DFT results

| Formula | Space group | System | Functional | Remark | Result |
|---|---|---|---|---|---|
| potassium gallium selenide (KGaSe2) | C2/c | (001) face, 16.1 Å film | DFT-HSE06 | - | electron affinity 2.49 eV |
| TiMnIrSn | F-43m | (110) surface, 4.4 Å film | DFT-PBEsol | doubtful | net magnetic moment 0.57 μB/atom |
| MgYNi2Ga2 intermetallic | P-3m1 | (10-10) face, 7.2 Å film | DFT-r2SCAN | - | surface energy 1.58 J/m2 |
| Ag2CuPS4 | Aem2 | - | DFT-HSE06 | - | volume 20.3 Å³/atom |